DFT results

Calculations on K2MnHf2Se6 in C2/m, no. 12 with r²SCAN+rVV10 yield a K 3p orbital occupancy per atom of 6.0, an occupied K 3p band center relative to the valence band maximum of -13.97 eV, a Mn 3d orbital occupancy per atom of 5.3, an occupied Mn 3d band center relative to the valence band maximum of -2.72 eV, a Hf 5d orbital occupancy per atom of 2.6 and a Se 4p orbital occupancy per atom of 4.8. With r²SCAN+U, we obtain for Ba2LaMoO6 in C2/m, no. 12 a Mo 4d orbital occupancy per atom of 3.4, an occupied Mo 4d band center relative to the valence band maximum of -4.66 eV, an O 2p orbital occupancy per atom of 4.9 and an occupied O 2p band center relative to the valence band maximum of -3.17 eV. With DFT-r2SCAN, we obtain for MoCrCoIr in Pmmm, no. 47 an Ir 5d orbital occupancy per atom of 7.9 and a normalized first moment of the occupied Ir 5d projected density of states about EF of -3.57 eV. Calculations on URhIn in P-62m, no. 189 with DFT-r2SCAN yield a U 6d orbital occupancy per atom of 2.6, a normalized first moment of the occupied U 6d projected density of states about EF of -2.54 eV, a U 5f orbital occupancy per atom of 2.9, a normalized first moment of the occupied U 5f projected density of states about EF of -0.69 eV, a Rh 4d orbital occupancy per atom of 8.2 and a normalized first moment of the occupied Rh 4d projected density of states about EF of -2.64 eV. Calculations on LiTlPb2I6 in R3, no. 146 with r²SCAN+rVV10 yield a Tl 6s orbital occupancy per atom of 2.0, an occupied Tl 6s band center relative to the valence band maximum of -3.91 eV, a Tl 6p orbital occupancy per atom of 1.0, a Pb 6s orbital occupancy per atom of 2.0, an occupied Pb 6s band center relative to the valence band maximum of -7.16 eV and a Pb 6p orbital occupancy per atom of 1.6. With DFT-r2SCAN, we obtain for Nd(SeO3)Cl in Pnma, no. 62 an O 2p orbital occupancy per atom of 4.8 and an occupied O 2p band center relative to the valence band maximum of -2.59 eV. With DFT-r2SCAN, we obtain for ScAuGa in P-6m2, no. 187 a Ga 4p orbital occupancy per atom of 2.7 and a normalized first moment of the occupied Ga 4p projected density of states about EF of -2.96 eV. With DFT-r2SCAN, we obtain for Ta2MoB6 in P6/mmm, no. 191 a Ta 5d orbital occupancy per atom of 3.9, a normalized first moment of the occupied Ta 5d projected density of states about EF of -4.98 eV, a Mo 4d orbital occupancy per atom of 5.2, a normalized first moment of the occupied Mo 4d projected density of states about EF of -3.96 eV, a B 2p orbital occupancy per atom of 2.5 and a normalized first moment of the occupied B 2p projected density of states about EF of -6.67 eV. With DFT-r2SCAN, we obtain for CaMnRhGe2 in I-4m2 a Ge 4p orbital occupancy per atom of 3.3 and a normalized first moment of the occupied Ge 4p projected density of states about EF of -3.12 eV. Calculations on La2B4O9 in P-1 with DFT-r2SCAN yield an O 2p orbital occupancy per atom of 4.8 and an occupied O 2p band center relative to the valence band maximum of -2.71 eV. With r²SCAN+U, we obtain for Mg7FeSi4O16 in P-1, no. 2 a Fe 3d orbital occupancy per atom of 6.2, an occupied Fe 3d band center relative to the valence band maximum of -3.23 eV, a Si 3p orbital occupancy per atom of 0.9, an occupied Si 3p band center relative to the valence band maximum of -5.76 eV, an O 2p orbital occupancy per atom of 5.3 and an occupied O 2p band center relative to the valence band maximum of -4.15 eV. With DFT-r2SCAN, we obtain for Eu2RhSbO7 in Imma, no. 74 a Eu 5d orbital occupancy per atom of 1.0, a normalized first moment of the occupied Eu 5d projected density of states about EF of -4.22 eV, a Eu 4f orbital occupancy per atom of 6.3, a normalized first moment of the occupied Eu 4f projected density of states about EF of -1.19 eV, a Rh 4d orbital occupancy per atom of 7.2 and a normalized first moment of the occupied Rh 4d projected density of states about EF of -2.62 eV.